Relaxed structures from a DFT study of Be on Ga's site at the Ga core of the Lomer edge dislocation in GaAs (F-43m)

They can include metastable forms and reference structures, such as a clean host or a free molecule. Learned potentials proposed many of the starting structures, and made any amorphous part.

The defect in the dipole's cell (As280BeGa279, net moment 0.4 μB), relaxed in r2SCAN:
560
Lattice="19.9079 -20.1493 -2.0116 19.9108 20.1493 1.9971 0 0 16.0337" pbc="T T T"
Ga 1.518 -0.777 -0.06
Ga 19.945 -18.019 -0.017
As 22.037 -16.574 -0.015
As 18.071 -16.517 -0.012
Ga 20.443 -12.26 -0.013
Ga 24.434 -12.295 -0.014
Ga 16.55 -12.147 -0.011
Ga 12.631 -11.975 -0.005
As 26.512 -10.891 -0.012
As 18.535 -10.758 -0.01
As 22.456 -10.82 -0.012
As 10.613 -10.668 -0.003
As 14.64 -10.678 -0.008
Ga 8.624 -6.669 -0.001
Ga 12.601 -6.671 -0.006
Ga 16.504 -6.563 -0.008
Ga 20.375 -6.479 -0.009
Ga 24.383 -6.472 -0.011
Ga 28.474 -6.38 -0.011
Ga 32.588 -6.377 -0.012
As 10.612 -5.361 -0.005
As 6.718 -5.217 -0.004
As 14.507 -5.222 -0.006
As 18.361 -5.038 -0.008
As 22.323 -5.029 -0.009
As 26.36 -4.977 -0.01
As 34.696 -4.971 -0.015
As 30.529 -4.855 -0.012
Ga 9.395 -1.238 -0.007
Ga 11.83 -1.238 -0.003
Ga 5.53 -0.823 -0.01
Ga 15.68 -0.82 -0.005
Ga 19.695 -0.742 -0.007
Ga 23.731 -0.698 -0.008
Ga 37.325 -0.7 -0.022
Ga 27.822 -0.621 -0.01
Ga 33.236 -0.619 -0.014
As 19.545 -19.407 1.995
Ga 22.256 -15.155 1.993
Ga 18.291 -15.104 1.995
As 20.328 -13.68 1.993
As 24.345 -13.747 1.991
As 16.477 -13.52 1.996
Ga 18.536 -9.365 1.995
Ga 22.459 -9.375 1.993
Ga 26.504 -9.4 1.993
Ga 10.612 -9.325 2.001
Ga 14.632 -9.333 1.997
As 8.601 -8.011 2.003
As 12.625 -8.015 1.998
As 16.583 -7.933 1.996
As 20.476 -7.904 1.995
As 24.467 -7.934 1.993
As 28.514 -7.878 1.993
Ga 10.616 -4.03 2
Ga 6.835 -3.857 2.002
Ga 14.391 -3.86 1.998
Ga 18.166 -3.625 1.997
Ga 22.136 -3.597 1.996
Ga 26.226 -3.521 1.994
Ga 34.833 -3.519 1.991
Ga 30.533 -3.361 1.993
As 8.788 -2.514 1.996
As 12.44 -2.514 2.002
As 5.107 -2.212 1.999
As 16.116 -2.212 1.999
As 20.053 -2.147 1.997
As 24.062 -2.117 1.996
As 36.988 -2.117 1.987
As 28.227 -2.023 1.994
As 32.828 -2.022 1.991
Ga 8.176 1.902 1.996
Ga 13.046 1.91 2
Ga 4.042 2.08 1.989
Ga 17.179 2.099 1.999
Ga 21.193 2.147 1.998
Ga 25.13 2.207 1.997
Ga 35.92 2.203 1.987
Ga 28.792 2.684 1.994
Ga 32.258 2.684 1.992
As 10.615 3.103 1.999
As 6.231 3.456 1.995
As 14.992 3.464 2.001
As 19.098 3.584 2
As 23.069 3.639 1.999
As 26.77 3.936 1.996
As 34.281 3.934 1.991
As 30.525 4.282 1.994
Ga 8.601 7.71 1.998
Ga 12.635 7.717 2
Ga 16.709 7.865 2
Ga 20.699 7.902 2
Ga 24.591 8.012 1.998
Ga 28.507 8.176 1.996
As 10.617 9.239 2
As 14.63 9.265 1.999
As 18.685 9.337 2
As 22.606 9.4 1.998
As 26.5 9.477 1.998
Ga 24.625 13.603 1.992
Ga 16.771 13.691 1.995
Ga 20.764 13.682 1.998
As 18.823 15.138 1.984
As 22.769 15.13 1.984
Ga 19.944 -18.018 4.007
As 22.036 -16.573 3.999
As 18.071 -16.517 4
Ga 20.442 -12.26 3.999
Ga 24.434 -12.295 3.998
Ga 16.55 -12.147 4.004
Ga 12.63 -11.974 4.004
As 26.512 -10.89 3.997
As 18.535 -10.758 4
As 22.456 -10.82 3.997
As 10.613 -10.668 4.006
As 14.64 -10.678 4.002
Ga 8.625 -6.669 4.008
Ga 12.602 -6.672 4.002
Ga 16.504 -6.563 4
Ga 20.375 -6.479 3.999
Ga 24.383 -6.473 3.998
Ga 28.473 -6.38 3.997
Ga 32.585 -6.379 3.997
As 10.613 -5.362 4.004
As 6.718 -5.218 4.007
As 14.508 -5.222 4.003
As 18.362 -5.038 4.001
As 22.323 -5.029 4
As 26.36 -4.977 3.998
As 34.692 -4.974 3.996
As 30.527 -4.855 3.997
Ga 9.396 -1.239 4.003
Ga 11.831 -1.238 4.006
Ga 1.527 -0.752 4.008
Ga 5.538 -0.826 4.006
Ga 15.681 -0.821 4.003
Ga 19.695 -0.742 4.002
Ga 23.731 -0.698 4
Ga 37.318 -0.704 3.994
Ga 27.822 -0.621 3.999
Ga 33.232 -0.621 3.996
As 7.739 0.522 4.002
As 13.484 0.527 4.005
As 3.663 0.691 4.005
As 17.558 0.695 4.003
As 21.589 0.746 4.002
As 25.625 0.819 4.001
As 35.425 0.818 3.994
As 29.282 1.346 3.998
As 31.769 1.346 3.997
Ga 10.617 4.63 4.004
Ga 6.4 4.897 4.003
Ga 14.829 4.908 4.005
Ga 18.883 5.009 4.004
Ga 22.849 5.056 4.003
Ga 26.678 5.309 4
Ga 34.372 5.306 3.996
Ga 30.524 5.582 3.999
As 8.58 6.205 4.004
As 12.651 6.211 4.005
As 16.794 6.41 4.005
As 20.812 6.478 4.004
As 24.664 6.635 4.002
As 28.514 6.843 4.001
As 32.535 6.841 3.997
Ga 10.62 10.744 4.004
Ga 14.645 10.758 4.003
Ga 18.683 10.785 4.004
Ga 22.603 10.796 4.002
Ga 26.503 10.826 4.001
As 16.677 12.225 4.001
As 24.554 12.229 3.998
As 12.631 12.273 4.003
As 20.664 12.254 4.001
Ga 22.965 16.525 3.998
Ga 19.01 16.553 3.998
As 21.082 18.008 3.985
As 19.548 -19.408 6.011
Ga 22.259 -15.158 6.01
Ga 18.296 -15.113 6.013
As 20.329 -13.682 6.003
As 24.346 -13.748 6.001
As 16.482 -13.526 6.008
Ga 18.536 -9.363 6.004
Ga 22.46 -9.374 6.002
Ga 26.504 -9.399 6.002
Ga 10.612 -9.325 6.01
Ga 14.631 -9.331 6.006
As 8.6 -8.011 6.013
As 12.624 -8.013 6.007
As 16.582 -7.932 6.005
As 20.476 -7.903 6.003
As 24.467 -7.933 6.002
As 28.514 -7.878 6.002
Ga 10.616 -4.03 6.009
Ga 6.835 -3.857 6.013
Ga 14.391 -3.86 6.006
Ga 18.166 -3.625 6.005
Ga 22.136 -3.597 6.004
Ga 26.226 -3.521 6.002
Ga 34.833 -3.519 6.002
Ga 30.533 -3.361 6.002
As 8.788 -2.514 6.006
As 12.44 -2.514 6.012
As 5.106 -2.212 6.013
As 16.116 -2.212 6.007
As 20.053 -2.148 6.006
As 24.062 -2.117 6.004
As 36.988 -2.117 6.002
As 28.227 -2.023 6.003
As 32.828 -2.022 6.001
Ga 8.176 1.902 6.01
Ga 13.046 1.91 6.01
Ga 4.042 2.081 6.022
Ga 17.179 2.099 6.007
Ga 21.193 2.147 6.006
Ga 25.13 2.207 6.006
Ga 35.92 2.203 6
Ga 28.792 2.684 6.003
Ga 32.259 2.683 6.002
As 10.615 3.103 6.009
As 6.231 3.457 6.009
As 14.992 3.464 6.01
As 19.098 3.584 6.008
As 23.069 3.639 6.007
As 26.77 3.936 6.004
As 34.281 3.934 6
As 30.525 4.282 6.002
Ga 8.601 7.71 6.01
Ga 12.635 7.718 6.009
Ga 16.708 7.866 6.009
Ga 20.699 7.903 6.008
Ga 24.591 8.013 6.007
Ga 28.505 8.179 6.005
As 10.617 9.239 6.009
As 14.631 9.267 6.009
As 18.685 9.338 6.009
As 22.606 9.402 6.007
As 26.497 9.481 6.007
Ga 24.631 13.593 6.007
Ga 16.764 13.682 6.008
Ga 20.763 13.675 6.007
As 18.817 15.126 6.007
As 22.773 15.117 6.006
As 22.037 -16.581 8.007
As 18.084 -16.533 8.017
Ga 20.443 -12.259 8.007
Ga 24.435 -12.294 8.007
Ga 16.548 -12.144 8.009
Ga 12.63 -11.975 8.012
As 26.513 -10.89 8.006
As 18.535 -10.757 8.008
As 22.456 -10.82 8.005
As 10.613 -10.668 8.014
As 14.639 -10.676 8.009
Ga 8.624 -6.668 8.018
Ga 12.601 -6.67 8.011
Ga 16.503 -6.563 8.009
Ga 20.375 -6.479 8.007
Ga 24.383 -6.472 8.006
Ga 28.474 -6.38 8.006
Ga 32.588 -6.377 8.006
As 10.611 -5.361 8.014
As 6.717 -5.217 8.018
As 14.507 -5.221 8.012
As 18.361 -5.037 8.009
As 22.323 -5.029 8.008
As 26.361 -4.976 8.007
As 34.695 -4.971 8.008
As 30.529 -4.854 8.007
Ga 9.394 -1.238 8.012
Ga 11.83 -1.238 8.015
Ga 5.531 -0.822 8.023
Ga 15.68 -0.82 8.011
Ga 19.695 -0.742 8.01
Ga 23.731 -0.698 8.009
Ga 37.325 -0.701 8.011
Ga 27.822 -0.621 8.008
Ga 33.236 -0.619 8.006
As 7.737 0.522 8.013
As 13.483 0.527 8.015
As 3.652 0.689 8.029
As 17.558 0.695 8.011
As 21.589 0.746 8.01
As 25.625 0.819 8.01
As 35.428 0.817 8.005
As 29.283 1.346 8.007
As 31.77 1.346 8.006
Ga 10.617 4.63 8.014
Ga 6.399 4.893 8.02
Ga 14.83 4.909 8.013
Ga 18.883 5.009 8.012
Ga 22.849 5.056 8.011
Ga 26.679 5.309 8.009
Ga 34.373 5.306 8.005
Ga 30.525 5.582 8.007
As 8.579 6.205 8.014
As 12.652 6.212 8.013
As 16.794 6.41 8.013
As 20.813 6.478 8.012
As 24.664 6.635 8.01
As 28.515 6.843 8.008
As 32.536 6.841 8.005
Ga 10.62 10.745 8.013
Ga 14.645 10.758 8.014
Ga 18.683 10.784 8.013
Ga 22.603 10.796 8.012
Ga 26.503 10.826 8.013
As 16.677 12.225 8.016
As 24.553 12.229 8.015
As 12.631 12.273 8.014
As 20.664 12.254 8.013
Ga 22.965 16.525 8.014
Ga 19.01 16.553 8.016
As 21.082 18.008 8.025
Ga 19.951 -18.048 8.051
Ga 1.517 -0.776 8.075
As 19.675 -19.513 10.012
Ga 22.256 -15.16 10.01
Ga 18.291 -15.106 10.012
As 20.329 -13.681 10.01
As 24.346 -13.749 10.008
As 16.478 -13.521 10.013
Ga 18.536 -9.363 10.012
Ga 22.46 -9.374 10.01
Ga 26.505 -9.399 10.01
Ga 10.613 -9.326 10.018
Ga 14.631 -9.331 10.014
As 8.601 -8.012 10.02
As 12.624 -8.013 10.015
As 16.582 -7.932 10.013
As 20.476 -7.903 10.012
As 24.468 -7.933 10.01
As 28.514 -7.878 10.01
Ga 10.615 -4.029 10.019
Ga 6.832 -3.853 10.023
Ga 14.389 -3.859 10.015
Ga 18.166 -3.625 10.013
Ga 22.136 -3.597 10.012
Ga 26.227 -3.52 10.011
Ga 34.847 -3.511 10.011
Ga 30.538 -3.359 10.011
As 8.787 -2.513 10.015
As 12.438 -2.512 10.022
As 5.103 -2.211 10.024
As 16.115 -2.212 10.016
As 20.053 -2.147 10.014
As 24.063 -2.117 10.013
As 37.004 -2.113 10.018
As 28.228 -2.023 10.011
As 32.835 -2.022 10.011
Ga 8.171 1.904 10.021
Ga 13.045 1.912 10.018
Ga 17.179 2.099 10.015
Ga 21.193 2.147 10.015
Ga 25.13 2.207 10.014
Ga 35.925 2.203 10.012
Ga 28.794 2.683 10.012
Ga 32.261 2.684 10.01
As 10.616 3.103 10.017
As 6.223 3.45 10.021
As 14.993 3.464 10.018
As 19.099 3.584 10.016
As 23.069 3.639 10.016
As 26.771 3.935 10.013
As 34.284 3.933 10.009
As 30.527 4.281 10.011
Ga 8.603 7.712 10.017
Ga 12.636 7.718 10.017
Ga 16.709 7.865 10.017
Ga 20.699 7.902 10.016
Ga 24.591 8.012 10.015
Ga 28.507 8.176 10.013
As 10.618 9.24 10.017
As 14.631 9.266 10.018
As 18.686 9.337 10.018
As 22.606 9.4 10.016
As 26.499 9.477 10.015
Ga 24.625 13.603 10.022
Ga 16.771 13.69 10.021
Ga 20.764 13.683 10.017
As 18.823 15.138 10.029
As 22.769 15.13 10.028
Ga 4.031 2.052 10.07
Ga 19.951 -18.048 11.972
As 22.038 -16.582 12.01
As 18.084 -16.532 12.007
Ga 20.443 -12.259 12.013
Ga 24.435 -12.294 12.011
Ga 16.548 -12.144 12.017
Ga 12.63 -11.975 12.02
As 26.513 -10.89 12.013
As 18.535 -10.757 12.016
As 22.456 -10.82 12.013
As 10.613 -10.668 12.022
As 14.639 -10.676 12.018
Ga 8.625 -6.67 12.025
Ga 12.602 -6.671 12.019
Ga 16.504 -6.562 12.017
Ga 20.375 -6.479 12.016
Ga 24.384 -6.472 12.015
Ga 28.475 -6.379 12.014
Ga 32.591 -6.375 12.014
As 10.612 -5.362 12.021
As 6.718 -5.219 12.024
As 14.507 -5.221 12.02
As 18.362 -5.037 12.018
As 22.324 -5.029 12.017
As 26.361 -4.976 12.015
As 34.698 -4.97 12.013
As 30.53 -4.854 12.014
Ga 9.387 -1.233 12.02
Ga 11.825 -1.232 12.022
Be 1.475 -0.775 12.027
Ga 5.487 -0.792 12.023
Ga 15.679 -0.82 12.02
Ga 19.695 -0.742 12.019
Ga 23.732 -0.698 12.017
Ga 37.383 -0.673 12.011
Ga 27.823 -0.621 12.016
Ga 33.249 -0.617 12.013
As 7.723 0.521 12.018
As 13.483 0.528 12.022
As 3.542 0.63 12.021
As 17.558 0.695 12.02
As 21.589 0.746 12.019
As 25.625 0.819 12.018
As 35.449 0.809 12.01
As 29.286 1.344 12.015
As 31.776 1.345 12.014
Ga 10.618 4.631 12.021
Ga 6.404 4.896 12.02
Ga 14.83 4.909 12.022
Ga 18.883 5.009 12.021
Ga 22.849 5.056 12.02
Ga 26.678 5.309 12.017
Ga 34.373 5.306 12.012
Ga 30.525 5.581 12.015
As 8.582 6.207 12.021
As 12.653 6.212 12.021
As 16.794 6.41 12.022
As 20.813 6.478 12.021
As 24.664 6.634 12.019
As 28.515 6.842 12.017
As 32.535 6.841 12.013
Ga 10.621 10.746 12.022
Ga 14.646 10.759 12.022
Ga 18.685 10.786 12.021
Ga 22.602 10.796 12.02
Ga 26.505 10.823 12.019
As 16.678 12.226 12.023
As 24.556 12.224 12.02
As 12.633 12.274 12.022
As 20.664 12.256 12.021
Ga 19.058 16.592 12.026
Ga 22.932 16.563 12.031
As 21.085 18.081 12.144
As 19.549 -19.409 14.012
Ga 22.259 -15.158 14.009
Ga 18.296 -15.113 14.01
As 20.33 -13.683 14.016
As 24.346 -13.748 14.015
As 16.482 -13.525 14.018
Ga 18.536 -9.363 14.02
Ga 22.46 -9.374 14.017
Ga 26.505 -9.399 14.018
Ga 10.613 -9.326 14.027
Ga 14.631 -9.331 14.022
As 8.601 -8.012 14.029
As 12.624 -8.013 14.024
As 16.582 -7.932 14.022
As 20.476 -7.903 14.02
As 24.468 -7.933 14.019
As 28.514 -7.878 14.018
Ga 10.616 -4.03 14.025
Ga 6.832 -3.854 14.027
Ga 14.389 -3.859 14.023
Ga 18.166 -3.625 14.022
Ga 22.136 -3.597 14.021
Ga 26.227 -3.52 14.019
Ga 34.848 -3.511 14.015
Ga 30.538 -3.359 14.018
As 8.788 -2.514 14.021
As 12.438 -2.512 14.026
As 5.104 -2.212 14.02
As 16.116 -2.212 14.024
As 20.053 -2.147 14.023
As 24.063 -2.117 14.021
As 37.003 -2.112 14.005
As 28.228 -2.023 14.02
As 32.835 -2.022 14.016
Ga 8.171 1.904 14.018
Ga 13.045 1.912 14.026
Ga 4.033 2.052 13.974
Ga 17.179 2.099 14.024
Ga 21.193 2.147 14.023
Ga 25.131 2.207 14.022
Ga 35.926 2.203 14.009
Ga 28.794 2.683 14.018
Ga 32.261 2.684 14.017
As 10.616 3.102 14.024
As 6.224 3.45 14.017
As 14.993 3.464 14.026
As 19.099 3.584 14.025
As 23.07 3.639 14.024
As 26.771 3.935 14.021
As 34.284 3.933 14.016
As 30.527 4.281 14.019
Ga 8.603 7.712 14.024
Ga 12.636 7.718 14.025
Ga 16.709 7.866 14.026
Ga 20.699 7.903 14.025
Ga 24.591 8.012 14.023
Ga 28.507 8.176 14.021
As 10.618 9.24 14.025
As 14.631 9.266 14.025
As 18.686 9.338 14.025
As 22.606 9.4 14.024
As 26.499 9.477 14.023
Ga 24.629 13.596 14.024
Ga 16.776 13.693 14.025
Ga 20.764 13.686 14.025
As 18.824 15.142 14.023
As 22.776 15.12 14.022
As 21.088 18.078 15.901
As 7.737 0.522 16.024
As 13.483 0.527 16.03
As 3.652 0.69 16.014
As 17.558 0.695 16.028
As 21.589 0.746 16.027
As 25.625 0.819 16.027
As 35.428 0.817 16.017
As 29.283 1.346 16.023
As 31.77 1.346 16.022
Ga 10.617 4.63 16.027
Ga 6.399 4.894 16.02
Ga 14.83 4.909 16.03
Ga 18.883 5.009 16.029
Ga 22.849 5.056 16.028
Ga 26.679 5.309 16.025
Ga 34.373 5.306 16.019
Ga 30.526 5.581 16.023
As 8.579 6.204 16.027
As 12.652 6.211 16.029
As 16.794 6.41 16.03
As 20.813 6.478 16.029
As 24.664 6.634 16.027
As 28.515 6.842 16.025
As 32.536 6.84 16.021
Ga 10.621 10.745 16.029
Ga 14.646 10.759 16.029
Ga 18.685 10.786 16.03
Ga 22.602 10.796 16.028
Ga 26.505 10.823 16.028
As 16.678 12.225 16.027
As 24.556 12.224 16.027
As 12.632 12.274 16.029
As 20.664 12.255 16.027
Ga 19.058 16.593 16.02
Ga 22.935 16.561 16.014
